{"compound": "B33 HfPt", "space_group": "Cmcm", "system": "r2SCAN structure, axes a < c < b", "method": "r²SCAN+SOC + Boltzmann transport with a constant relaxation time", "remark": "the same calculation in r2SCAN missed its lab check on Hall coefficients for a constant mean free path; the lattice has imaginary phonons at 295 K in one or more functionals", "ordinary R_H at 295 K (H ∥ a, low-field limit, negative if electron-like) [×10⁻¹⁰ m³/C]": -8.36, "ordinary Hall coefficient for B ∥ b and ω_cτ ≪ 1 at 295 K (R_H < 0 for electrons) [×10⁻¹⁰ m³/C]": -1.59, "ordinary Hall resistivity per unit field ρ_H/B at 295 K for weak B along c (negative for electron-like conduction) [×10⁻¹⁰ m³/C]": -1.96, "ordinary Hall coefficient R_0 in the weak-field limit at 295 K, averaged over directions (negative for electron-like carriers) [×10⁻¹⁰ m³/C]": -3.97}
{"compound": "LaAu", "space_group": "Pnma", "system": "r2SCAN structure, axes b < c < a", "method": "PBEsol + Boltzmann transport with a constant mean free path", "remark": "the same calculation in r2SCAN missed its lab check; a component's sign depends on the scattering that is assumed", "ordinary R_H at 295 K (H ∥ a, low-field limit, negative if electron-like) [×10⁻¹⁰ m³/C]": 1.41, "ordinary Hall coefficient for B ∥ b and ω_cτ ≪ 1 at 295 K (R_H < 0 for electrons) [×10⁻¹⁰ m³/C]": -1.03, "ordinary Hall resistivity per unit field ρ_H/B at 295 K for weak B along c (negative for electron-like conduction) [×10⁻¹⁰ m³/C]": -5.03, "ordinary Hall coefficient R_0 in the weak-field limit at 295 K, averaged over directions (negative for electron-like carriers) [×10⁻¹⁰ m³/C]": -1.55}
{"compound": "Mo3Pd2N", "space_group": "P4132", "system": "after r2SCAN structural relaxation", "method": "PBEsol + Boltzmann transport with a constant mean free path", "remark": "the same calculation in r2SCAN missed its lab check; the mean Hall coefficient's sign depends on the scattering that is assumed", "ordinary Hall coefficient R_0 in the weak-field limit at 295 K (negative for electron-like carriers) [×10⁻¹⁰ m³/C]": -0.512}
{"compound": "Ni3Ti-type TiPt3", "system": "after r2SCAN structural relaxation", "method": "HSE06 + Boltzmann transport with a constant relaxation time", "remark": "the same calculation in r2SCAN missed its lab check on Hall coefficients for a constant mean free path", "ordinary R_H at 295 K (H ∥ a, low-field limit, negative if electron-like) [×10⁻¹⁰ m³/C]": 120, "ordinary Hall resistivity per unit field ρ_H/B at 295 K for weak B along c (negative for electron-like conduction) [×10⁻¹⁰ m³/C]": 247, "ordinary Hall coefficient R_0 in the weak-field limit at 295 K, averaged over directions (negative for electron-like carriers) [×10⁻¹⁰ m³/C]": 163}